Computed values

crystal	symmetry	method	result
Y-Ru-Ir compound Y3RuIr2	P-3m1	r2SCAN	mean Bader basin volume (Y) 13.8 Å³; mean Bader basin volume (Ru) 23.5 Å³; mean Bader basin volume (Ir) 26.8 Å³
Cs2V4O9 (cesium vanadium oxide)	I-42d	r2SCAN+U	mean Bader basin volume (Cs) 34.8 Å³; mean Bader basin volume (V) 8.1 Å³; mean Bader basin volume (O) 16.6 Å³